{"formula": "CsYCr2O8", "sg": "P-3m1", "xc": "r²SCAN", "nearest neighbours (Cr–O) [Å]": 1.60, "nearest neighbours (Y–O) [Å]": 2.24, "nearest neighbours (Cs–O) [Å]": 3.26}